HSE06 predicts that Os replacing Ga in cubic GaAs (charge 0, spin 1/2, about C3v symmetry, nucleus: Os with 4 As at 2.38 to 2.40 Å, part of the defect and with the most spin) (remark: transition-metal guests' couplings missed their lab check; sensitive to the k-mesh; much of the isotropic part may be the PAW potential's error; the PAW potential made test molecules' isotropic parts too large; the orbital term is left out, and may be large; the isotropic part lacks core polarization; in a test radical the isotropic part was over 25% off the all-electron value) has a smallest-magnitude principal value of the ¹⁸⁹Os hyperfine tensor of 75.6 MHz, an osmium-189 hyperfine tensor eigenvalue with the second-largest absolute value of -181 MHz and a principal ¹⁸⁹Os hyperfine coupling constant of largest magnitude of -181 MHz.